Simulation summary

When ScInN2 [#166] (+2% equibiaxial strain in (0001)) is calculated with PET-OMAD-S (machine-learned potential), the energy relative to the unstrained cell is 11.79 meV/atom and the mean in-plane stress, positive in tension is 7.852 GPa.

When Mg3Zn3Al4N8 [#5] (uniaxial strain ε = -1.5% along [010]) is calculated with PBEsol, the energy relative to the unstrained cell is 1.495 meV/atom and the uniaxial stress, positive in tension is -2.850 GPa.

When Ba2Pt5Pd5 [#65] (-1.5% equibiaxial strain in (001)) is calculated with PET-OMat-S (machine-learned potential), the energy relative to the unstrained cell is 5.126 meV/atom and the mean in-plane stress, positive in tension is -2.838 GPa.

We ran PBEsol on CuPt-type InGaAs2 (-1.5% equibiaxial strain in (0001)) and found that its energy relative to the unstrained cell is 5.182 meV/atom and its mean in-plane stress, positive in tension is -2.078 GPa.

We ran PBEsol on FeTeS [Pmn21] (+6.75% shear strain between [001] and [100]) and found that its energy relative to the unstrained cell is 16.85 meV/atom and its shear stress is 4.822 GPa.

We ran PET-OMAD-S+D3(BJ) (machine-learned potential) on sylvanite AuAgTe4 (uniaxial strain ε = +0.75% along [010]) (remark: doubtful: it relaxed to a cell whose proportions differ from the given one's by over 8%) and found that its energy relative to the unstrained cell is 0.168 meV/atom and its uniaxial stress, positive in tension is 0.303 GPa.

When BaNi2As2 [#12] (-1.6% equibiaxial strain in (001)) is calculated with PET-OMat-S (machine-learned potential), the energy relative to the unstrained cell is 3.892 meV/atom and the mean in-plane stress, positive in tension is -1.808 GPa.

We ran PET-MAD-S 1.6 (machine-learned potential) on a freestanding sheet of HfTiS6 (strained -1% along both in-plane axes) and found that its energy relative to the unstrained cell is 1.752 meV/atom and its mean in-plane stress, positive in tension is -1.283 N/m.

We ran SevenNet-0+D3(BJ) (machine-learned potential) on Li2GaAlO4 [#20] (+1% equibiaxial strain in (001)) and found that its energy relative to the unstrained cell is 0.861 meV/atom and its mean in-plane stress, positive in tension is 1.278 GPa.

We ran revPBE on orthorhombic perovskite BaTiO3 (+1.2% equibiaxial strain in (100)) and found that its energy relative to the unstrained cell is 1.112 meV/atom and its mean in-plane stress, positive in tension is 0.956 GPa.

When Zr3S4 [#65] (-1.5% equibiaxial strain in (100)) is calculated with PBE (remark: doubtful), the energy relative to the unstrained cell is 4.682 meV/atom.

We ran SevenNet-0 (machine-learned potential) on HfTiGe2Si2 [C2] (+1.6% uniaxial strain along [001], other dimensions held) and found that its energy relative to the unstrained cell is 2.886 meV/atom and its uniaxial stress, positive in tension is 3.545 GPa.

When ScInO3 [R-3] (+1% biaxial strain in the (0001) plane, other dimensions held) is calculated with PBEsol, the energy relative to the unstrained cell is 2.797 meV/atom and the mean in-plane stress, positive in tension is 3.786 GPa.

When RuCo2NiSi8 [#12] (-2% equibiaxial strain in (100)) is calculated with PET-OMat-S (machine-learned potential), the energy relative to the unstrained cell is 4.307 meV/atom and the mean in-plane stress, positive in tension is -2.486 GPa.

When MoSSe [#187] (-2.4% equibiaxial strain in (0001)) is calculated with GFN1-xTB (tight binding) (remark: doubtful: it relaxed to a cell whose proportions differ from the given one's by over 8%), the energy relative to the unstrained cell is 12.04 meV/atom and the mean in-plane stress, positive in tension is -4.413 GPa.

When GeSi2P4 [#11] (+1.2% equibiaxial strain in (100)) is calculated with PBEsol, the energy relative to the unstrained cell is 2.102 meV/atom and the mean in-plane stress, positive in tension is 1.332 GPa.